Formula  Space group  Case  Method  ⁶⁹Ga quadrupole coupling constant [MHz]  Voronoi spin population of the atom [electrons]
wurtzite gallium mononitride  P63mc  Ca–Fe complex (Ca_Ga–Fe_Ga), charge -1, spin 5/2, about Cs symmetry, nucleus: Ga with 4 N at 1.95 to 1.96 Å, 3.16 Å from the atom with the most spin  PBEsol on HSE06 geometries  1.63  0.012